Calculated properties

aqueous cleavage of the B-N bond of B(NH2)(OH)-NHB(NH2)2 (a cluster model of boron nitride) by HF with H3O⁺, 3 extra explicit H2O, [preassociated etchant] = 1 M, associative mechanism by ωB97M-V/SMD//B3LYP-D4 (remark: this method missed its lab check; no saddle was found, so a constrained structure stands in for it) => TS3 electronic energy (B-N bond breaks, vs. free reactants) -86.3 kJ mol⁻¹
graphite(0001), one impact of a neutral 5 eV Ar atom, incident at 45° from the normal, on a line that passes 1.26 Å from C at the top and 0.43 Å from C at the top, slab at 0 K, depths below the host's highest atom, negative above it by r²SCAN molecular dynamics (remark: one trajectory, not a mean) => instantaneous penetration depth of the projectile at 98.8 fs -2.51 Å, instantaneous penetration depth of the projectile at 117 fs -2.85 Å, instantaneous penetration depth of the projectile at 135.2 fs -3.19 Å, instantaneous penetration depth of the projectile at 153.3 fs -3.54 Å
cubic SrTiO3 (Pm-3m), interstitial Ru by HSE06 (remark: a lower state may be missing; less sure for a partly filled d or f shell; the host's gap is unsure; this method missed its lab check) => transition level ε(4+/3+) measured from the VBM 0.88 eV, transition level ε(4+/3+) measured down from the CBM 2.45 eV, transition level ε(3+/+) measured from the VBM 2.05 eV, transition level ε(3+/+) measured down from the CBM 1.28 eV, transition level ε(+/0) measured from the VBM 2.65 eV, donor ionization energy (+/0) 0.68 eV
a-In-Zn-O (cation ratio In:Zn = 1:3), Zn atom (bonded to 5 O at 1.96 to 2.45 Å), pristine, quenched model 2 by r2SCAN (remark: such values missed their lab check; a learned potential made the glass) => ⁶⁷Zn NMR quadrupolar coupling parameter C_Q 17.4 MHz, EFG tensor asymmetry 0.74
amorphous In-Ga-Zn oxide (In:Ga:Zn = 1:3:2), Zn atom (neighbours O at 2.00, 2.06, 2.13 and 2.17 Å; H at 1.85 Å; nearest metal Ga at 3.01 Å; 1.85 Å from the defect) at interstitial H (charge 0; as H on metal; nearest metals Zn at 1.9 Å, Zn at 2.5 Å, Ga at 2.5 Å, Zn at 2.7 Å and Ga at 3.0 Å) by LAK on r²SCAN geometries (remark: a learned potential made the glass; the structure isn't a minimum in HSE06; this form is never the stable one in HSE06) => s-orbital spin population in the atom's PAW sphere -0.004 electrons, p contribution to the atom's net spin in its projector augmented-wave (PAW) sphere 0.012 electrons, d spin density integrated over the atom's PAW sphere 0.049 electrons
Br-loss channel forming VBr⁻ in DEA to gaseous VBr2 by ωB97M-V//ωB97X-D3(BJ) (remark: not checked against measurements; a ground state's spin is unsure) => reaction threshold energy from thermochemistry at 0 K 2.77 eV
MoSi2 (I4/mmm, No. 139), C11b crystal, compressed along [100], cell otherwise free to relax by RPBE (remark: past the first instability in r2SCAN) => compressive true stress σ_true at 12% compressive strain 44.8 GPa, compressive true stress σ_true at 14% compressive strain 49.9 GPa, compressive true stress σ_true at 15% compressive strain 50.5 GPa, compressive true stress σ_true at 15.5% compressive strain 50.4 GPa, compressive true stress σ_true at 16% compressive strain 18.8 GPa
glassy ZrF4, reaction Zr* + 4 F* + 3 SiCl4(g) → Zr vacancy + ZrFCl3(g) + 3 SiFCl3(g) at a top Zr atom (originally bonded to 6 F), surface unit cell of 1.39 nm² by ωB97M-V//r²SCAN+rVV10 (remark: r2SCAN+rVV10 missed its lab check on which materials etch; one site of one small amorphous model) => overall reaction energy per atom removed 2.07 eV
Si3N4 on the polar faces of Al0.25Ga0.75N, Si atom (bonded to 4 N at 1.72 to 1.94 Å; 0.0 Å from the defect's centre; 0.6 Å into the amorphous Si3N4 from the interface at the N face (000-1) of Al0.25Ga0.75N) at a Si dangling bond (backed by three N) (charge +1; 0.6 Å into the amorphous Si3N4 from the interface at the N face (000-1) of Al0.25Ga0.75N) in a stack by r²SCAN ΔSCF on HSE06 geometries (remark: atoms' shifts narrowly missed their lab check; one small model of the interface; the frozen core made Si's shifts 12% too large in test molecules) => Si 2p binding energy shift relative to the average inside the defect-free amorphous Si3N4 0.84 eV
4H-SiC (P6_3mc, No. 186), V_Si–F_C complex, 4H host, Si-sublattice h site and C-sublattice k site, -2 charge state, spin-1/2, near-C1 symmetry by r²SCAN on HSE06 geometries => summed spin population Σρ(C) 0.95 electrons, summed spin population Σρ(F) 0.01 electrons, summed spin population Σρ(Si) 0.04 electrons
methylated amorphous SiO2 (a model of SiOCH), with 2.8 Si-CH3 and 1.4 OH per nm², reaction O-[C5H15N2Si]* + Ru(EtCp)2 → O-Ru(EtCp)* + [C5H15N2Si]EtCp (Ru(EtCp)2 = bis(ethylcyclopentadienyl)ruthenium) at a full inhibitor layer of tris(dimethylamino)(methyl)silane (bound by SiMe(NMe2)3 + H* → SiC5H15N2* + C2H7N; 0.7 per nm²), 1.45 nm² cell, gas at 10 Pa by transition-state theory on optB88-vdW//r²SCAN+rVV10 (remark: not checked against measurements; from a constrained structure, not a true saddle; one patch of a glass that a learned potential made; the final products' energy is unknown; the slab may have a lower form; with estimated vibrations) => log10(r_net / s⁻¹) per site at 150 °C, competing reactions neglected -40.0, log10(r_net / s⁻¹) per site at 250 °C, competing reactions neglected -32.6, log10(r_net / s⁻¹) per site at 350 °C, competing reactions neglected -27.5
3C-SiC (F-43m) with Ge on 1.56% of the Si sites (7.6×10²⁰ cm⁻³), periodic array of neutral dopants, at the undoped r2SCAN lattice, no spin-orbit coupling by TASK on r²SCAN geometries (remark: the same calculation in HSE06 missed its lab check) => theoretical change in Eg with doping (host-like valence edge to host-like conduction edge) 0.005 eV
bare (0001) face of ruthenium, reaction CCTBA → C12H9Co2O6* + H* (by C-H scission; CCTBA = dicobalt hexacarbonyl tert-butylacetylene), 1.01 nm² slab cell, gas phase at 10 Pa by transition-state theory on r²SCAN+rVV10 (remark: this method missed its lab check on sticking probabilities; the adsorbed molecule has a nearly broken bond) => log10(r_net / s⁻¹) per site at 150 °C, competing reactions neglected 4.1, log10(r_net / s⁻¹) per site at 250 °C, competing reactions neglected 4.1, log10(r_net / s⁻¹) per site at 350 °C, competing reactions neglected 4.0, log10(r_net / s⁻¹) per site at 450 °C, competing reactions neglected 4.0
cyclopentadienyl on IrAl(110) with mixed Al–Ir termination, 1.02 nm² surface supercell by r²SCAN+rVV10//rev-vdW-DF2 (remark: not checked against measurements; lies above a mixture of thinner and denser layers in rev-vdW-DF2) => adsorbate formation energy averaged over the layer, 2.9 nm⁻², with chemical potentials set by CH4(g) and H2(g) 5.53 eV
amorphous Al2O3 with 7.2 OH per nm², reaction Mo(cht)(CO)3 → Mo(cht)(CO)2* + CO (Mo(cht)(CO)3 = tricarbonyl(cycloheptatriene)molybdenum) at a full inhibitor layer of (dimethylamino)trimethylsilane (bound by SiMe3(NMe2) + H* → SiC3H9* + C2H7N; 2.7 per nm²), 1.11 nm² cell, gas at 10 Pa by transition-state theory on rev-vdW-DF2//r²SCAN+rVV10 (remark: not checked against measurements; a spectator ligand has slipped on or left its metal; one patch of a glass that a learned potential made; the slab has a lower form; with estimated vibrations) => log10(r_net / s⁻¹) per site at 150 °C, competing reactions neglected -24.7, log10(r_net / s⁻¹) per site at 250 °C, competing reactions neglected -20.4, log10(r_net / s⁻¹) per site at 350 °C, competing reactions neglected -17.5
bixbyite In2O3 (Ia-3), Cu on In's site, on the In site with 6 O neighbours at a mean 2.18 Å, net spin 2 μB at charge 0 and 1 μB at charge -1, in a metastable form at charge -1 by HISS (remark: from an extrapolated curve; such barriers missed their lab check, and real ones can be far lower) => Eb,n (classical, CC diagram, q = 0 before capture) 0.11 eV
bare Mo(110), reaction C3H10NSi* + H2 → C3H11NSi + H* at a full inhibitor layer of hexamethyldisilazane (bound by SiMe3(NHSiMe3) → SiC3H10N* + SiC3H9*; 1.3 per nm²), 1.54 nm² cell, gas at 10 Pa by transition-state theory on rev-vdW-DF2//r²SCAN+rVV10 (remark: r2SCAN+rVV10 missed its lab check on layers' densities and losses; a barrierless path may exist; a higher saddle may lie on the way) => log10(k_rev/s⁻¹) at 250 °C 8.4, base-10 logarithm of the reactive sticking coefficient, 250 °C -5.9
WSi2 (I4/mmm, No. 139), free-standing 1.06 nm diameter [100] nanowire, modeled as a periodic W7Si14 cell of 21 atoms by PBEsol + non-self-consistent spin-orbit coupling on rescaled r²SCAN geometries (remark: functionals differ widely on its moments; its moments gain little, and may vanish with more k-points) => DOS at EF 0.585 states/(eV atom)
Si2N2O (Cmc21), F on O's site next to F on O's site, charge 0, atom: F with 1 Si at 1.75 Å, part of the defect by r2SCAN => ground-state Bader charge of F -0.89 e
bare W(110), reaction Et2S → C4H9S* + H* (by C-H scission; Et2S = diethyl sulfide), 1.13 nm² cell by RPBE//r²SCAN+rVV10 (remark: not checked against measurements) => reaction energy from the separated reactants to the adsorbed products, with the surface annealed -1.32 eV
tetragonal PbTiO3, W_Ti by DD-RSH-CAM (remark: spin-orbit coupling matters here, and is left out; less sure for a partly filled d or f shell) => transition level ε(2+/+) measured from the VBM 2.45 eV, transition level ε(2+/+) measured down from the CBM 1.43 eV, transition level ε(+/0) measured from the VBM 3.45 eV, donor ionization energy (+/0) 0.43 eV
gas-phase MoI4 + AlH3 ligand-exchange product complex before dissociation into MoHI3 and AlH2I, spin multiplicity 3 by ωB97X-D3(BJ) => d(Mo–I) for the bond broken by the reaction 4.68 Å, MBO(Mo–I) for the bond broken during the reaction 0.00, d(Al–H) for the bond broken by the reaction 3.34 Å, MBO(Al–H) for the bond broken during the reaction 0.00, Mo–H distance (bond formed in the reaction) 1.65 Å, bond order (Mayer) of the Mo–H bond formed on going from reactants to products 0.97
InGaZnO4 in the amorphous phase, O atom (neighbours Ga at 1.91 Å (which has 4 O), Ga at 1.96 Å (5 O), Ga at 1.97 Å (3 O), In at 2.47 Å (6 O); 3.25 Å from the defect) at an O vacancy (charge 0; the missing O was bonded to 1 Ga and 3 Zn; nearest metals Ga at 1.5 Å, Zn at 1.5 Å, Zn at 2.6 Å, Zn at 2.7 Å and Ga at 3.6 Å) by HSE06 on r²SCAN geometries (remark: such values missed their lab check; a learned potential made the glass) => ¹⁷O quadrupolar coupling constant C_Q -2.72 MHz, EFG tensor asymmetry 0.86
[Fe(H2PO2)(H2O)5]2+ (solvent: water), octahedral, sextet, ligand bound by 1 O; ligand, in any protonation state: hypophosphite by B3LYP-D4/C-PCM with 12 explicit outer waters => dav(Fe–O_ligand) 1.946 Å, average iron–water bond length 2.061 Å, total number of HBs donated to the outer solvating waters 9, number of hydrogen bonds accepted from outer-sphere water molecules 4